DFT results

Calculations on the reaction BH3(g) + H* → BH2* + H2(g) (exchange with a surface group; the two bonds swap partners) at a surface Si atom on hydrogen-passivated silicon (001) 2×1 surface at +3.0% strain parallel to the surface (2.51 nm² cell) with RPBE//r2SCAN+rVV10 (remark: not checked against measurements) yield an E_ads before reaction (negative = bound) of -0.50 eV, a reaction energy ΔE, separated reactants → separated products of 0.07 eV, a reaction energy ΔE, separated reactants → adsorbed products (before desorption) of 0.11 eV and a desorption energy of the gaseous product of -0.04 eV.